Simulation summary

[rev-vdW-DF2 on r²SCAN+rVV10 geometries] reduced-density amorphous SiO2, reaction Si-O + HCl → Si-Cl + H-O of one molecule with one Si-O bond, at one 1.62 Å bond picked as typical, with the attacked Si bonded to 4 O, and the leaving O to 2 Si at an angle of 123° to the bond (remark: barely checked against measurements; the glass is a bond-switching model; probably about 0.2 eV too low, to judge by coupled cluster on molecules): transition state energy E_TS (referenced to the free gas and pristine glass) = 1.68 eV, ΔE‡ relative to the molecule's lowest minimum beside the bond = 2.01 eV
[rev-vdW-DF2 on r²SCAN+rVV10 geometries] Si-rich a-SiN:H with 13 at.% H (Si52N56H16 model), reaction Si-Si + HCl → Si-Cl + H-Si of one molecule with one Si-Si bond, at one 2.44 Å bond picked as typical, with the attacked Si bonded to 3 N and 1 Si, and the leaving Si to 3 N and 1 Si at angles of 90°, 114° and 119° to the bond (remark: barely checked against measurements; the glass is a bond-switching model; probably about 0.2 eV too low, to judge by coupled cluster on molecules): transition state energy E_TS (referenced to the free gas and pristine glass) = 3.69 eV, ΔE‡ relative to the molecule's lowest minimum beside the bond = 0.09 eV
[PBE0-D3(BJ) on r²SCAN+rVV10 geometries] H-containing amorphous SiBCN (8 at.% H, simulated as Si28B24N54C8H10), reaction B-C + CH3OH → B-OCH3 + H-C of one molecule with one B-C bond, at one 1.65 Å bond picked for a low transition state, with the attacked B bonded to 2 N and 1 C, and the leaving C to 3 B and 1 Si at angles of 103°, 113° and 117° to the bond (remark: barely checked against measurements; the glass is a bond-switching model; this glass's gap and easiest reactions may be those of defects; probably about 0.2 eV too low, to judge by coupled cluster on molecules): transition state energy E_TS (referenced to the free gas and pristine glass) = 0.75 eV, ΔE‡ relative to the molecule's lowest minimum beside the bond = 1.50 eV
[r²SCAN+rVV10] amorphous phase of Si4O5N2, reaction Si-N + HCl → Si-Cl + H-N of one molecule with one Si-N bond, at one 1.71 Å bond picked as typical, with the attacked Si bonded to 1 O and 3 N, and the leaving N to 3 Si at angles of 113° and 119° to the bond (remark: barely checked against measurements; a learned potential made the glass; probably about 0.2 eV too low, to judge by coupled cluster on molecules; the highest of 2 saddles; the attacked bond doesn't fully break): transition state energy E_TS (referenced to the free gas and pristine glass) = 1.35 eV, ΔE‡ relative to the molecule's lowest minimum beside the bond = 1.28 eV